Simulation summary

* amorphous-phase InGaZnO4, Ga atom (with a share of the trapped electrons; neighbours O at 1.91 and 1.98 Å; nearest metal Zn at 2.57 Å; 2.39 Å from the defect) at an O vacancy holding one H (charge -1; as H on metal; the missing O was bonded to 3 In and 1 Ga; nearest metals In at 2.1 Å, In at 2.3 Å, Ga at 2.4 Å, In at 2.6 Å and Ga at 3.7 Å): LAK ΔSCF on r²SCAN geometries (remark: not checked against measurements; a learned potential made the glass; metals trap two of the electrons, and in HSE06 such forms are almost never as stable as charge +1; without the cell's charged background, about 0.2 eV higher per unit of positive charge) core-level Ga 2p binding-energy shift (relative to its element's mean in the defect-free film) -0.04 eV